B3LYP gives Pb2 S1 Te1 [P4/mmm, no. 123] (remark: doubtful: it includes the strain energy of another functional's geometry) an energy of mixing from PbTe and PbS in the Fm-3m structure of 113.6 meV/atom.